Calculated properties

| formula | symmetry | theory | formation energy [eV/atom] |
|---|---|---|---|
| SrFe4P12 skutterudite | - | r²SCAN | -0.47 |
| cubic Al1 Ca1 H6 Na1 | F-43m, cubic | r²SCAN | -0.35 |